DFT results

According to rev-vdW-DF2, Li2MoTe4 (space group I-42m) (remark: without LO-TO splitting) has a highest zone-center phonon frequency of 370 cm-1.
According to r2SCAN, Cd6S5Se (space group R3m) (at a pressure of 2 GPa) has a mean electron effective mass of 0.14 m_e.